DFT results

| crystal | space group | case | method | result |
|---|---|---|---|---|
| NbCo₇ | Fm-3m, No. 225 | - | r2SCAN | mean density of states in a window of roughly ±0.4 eV centred on EF 0.802 states/eV per atom; near-EF spin polarization -61.79 %; maximum local spin moment 2.080 μB |
| YCo2Si2 | I4/mmm | neutral Y vacancy, 25-atom cell | MN12-L | mean density of states in a window of roughly ±0.4 eV centred on EF 0.424 states/eV per atom |
| Zr₄InGe | P4/mcc, No. 124 | - | TM | mean density of states in a window of roughly ±0.4 eV centred on EF 0.885 states/eV per atom |
| Th₅Pb₃ | P6₃/mcm, No. 193 | Mg-for-Pb substitution (Mg_{Pb}), 1 in every 12 substituted | HSE03 | mean density of states in a window of roughly ±0.4 eV centred on EF 0.703 states/eV per atom |
| Fe₇Pt₆ | R-3m, No. 166 | - | PBEsol | mean density of states in a window of roughly ±0.4 eV centred on EF 0.956 states/eV per atom; near-EF spin polarization 2.08 %; Voigt–Reuss–Hill shear modulus 70.51 GPa; Young's modulus E in the Hill approximation 189.9 GPa; elastic modulus C11 301.7 GPa; elastic modulus C12 143.9 GPa |
| Ca₂Ir₄NiP₃ | P-4m2, No. 115 | neutral vacant Ca site (Va_{Ca}), periodic cell with 30 atoms | PBEsol | mean density of states in a window of roughly ±0.4 eV centred on EF 0.565 states/eV per atom |
| SrIrRh₂Ga₄ | R-3m, No. 166 | - | PBEsol | mean density of states in a window of roughly ±0.4 eV centred on EF 0.391 states/eV per atom |
| Ti₃AlB₄ | Pmmm, No. 47 | In-for-Al substitution (In_{Al}), 1 in every 4 substituted | r2SCAN+SOC | mean density of states in a window of roughly ±0.4 eV centred on EF 0.426 states/eV per atom |